DFT results

Formula	Case	Method	Remark	Result
CHC adsorbed on Ru(0001) precovered with 11.8 F per nm²	1.02 nm² cell	rev-vdW-DF2	this method missed its lab check on clean surfaces	ΔE_f [CH₄(g)/H₂(g) reference] 3.79 eV; E_ads − E_ads(clean surface), positive if weaker 1.95 eV
CH₃CH₂O on Br-precovered Mo(110) (5.3 Br/nm²)	periodic surface cell of 1.12 square nanometres	RPBE//rev-vdW-DF2	the same calculation in rev-vdW-DF2 missed its lab check on clean surfaces; the layer rearranges into a higher form than its reference, and a lower one may exist	formation energy taking CH₄(g), H₂O(g) and H₂(g) as reference states 1.66 eV; E_ads − E_ads(clean surface), positive if weaker 0.70 eV
interstitial O₂ molecule in InGaZnO₄ (amorphous, 270 K/ps cooling)	adjacent to a void, where the charge 0 state is a triplet O₂ molecule with no metal bound to either O, Fermi energy at the conduction band edge, relative to gaseous O₂	DD-PBE0	a learned potential made the glass; not checked against measurements, and a related check on crystals missed; without dispersion; one site in one model	energy required to form the defect in charge state 0 0.14 eV; energy required to form the defect in charge state -1 -0.53 eV; energy required to form the defect in charge state -2 -1.16 eV